At the rev-vdW-DF2 level, the reaction SiHF2* → SiF2* + H* on Mo(110) (remark: this method missed its lab check) shows a reaction barrier measured from the adsorbed reactant of 0.07 eV.

According to rev-vdW-DF2, the reaction cyclo[C(CHC)CH(O)CHCHCHCH]* → cyclo[C(CHC)CH(O)CHCCHCH]* + H* on Ru(10-11) (remark: this method missed its lab check) has a reaction barrier measured from the adsorbed reactant of 0.63 eV.